Compound  Case  Functional  Remark  Result
unsupported (011) nanosheet comprising 8 cationic layers of m-Hf0.5Zr0.5O2 (P21/c)  Hf and Zr in alternate planes, with 1 H2O taken up on each face per 38 Å² cell  one-shot HSE06 on r2SCAN+rVV10 orbitals and geometries  not checked against measurements; sensitive to the arrangement of H; the k-mesh can miss a band edge  ionisation energy (mean of both faces) 6.94 eV; electron affinity (mean of both faces) 1.35 eV; theoretical band gap (counting any surface states) 5.59 eV
isolated slab with 8 metal-atom layers built from bulk ferroelectric Pca21 ZrO2 in the (111) orientation  polar axis c, with 4 × (O replaced by 2 F) on each face per 46 Å² cell  one-shot HSE06 on r2SCAN+rVV10 orbitals and geometries  not checked against measurements; the k-mesh can miss a band edge  ionisation energy (polarization's positive face) 8.14 eV; ionisation energy (polarization's negative face) 10.03 eV; electron affinity (polarization's positive face) 3.90 eV; electron affinity (polarization's negative face) 5.79 eV; theoretical band gap (counting any surface states) 4.24 eV
isolated slab with 6 metal-atom layers built from bulk P42/nmc HfO2 in the (110) orientation  indexed on a 3.6 × 3.6 × 5.2 Å cell, with 2 HCl taken up on each face per 26 Å² cell  one-shot HSE06 on r2SCAN+rVV10 orbitals and geometries  this method missed its lab check; it may have no barrier to the lower form; sensitive to the arrangement of H; only metastable; the k-mesh can miss a band edge  ionisation energy (from the bulk band edge, mean of both faces) 9.62 eV